Calculated properties

* Ge1 Li2 Sr1 Te4 (I-42m): the study of doping limits (r2SCAN+rVV10, against HSE06's band edges) n-type pinning energy below the CBM -0.22 eV
* Al1 Li1 Mg1 P2 (P21/c): the study of doping limits (r2SCAN, against HSE06's band edges) n-type pinning energy below the CBM 0.59 eV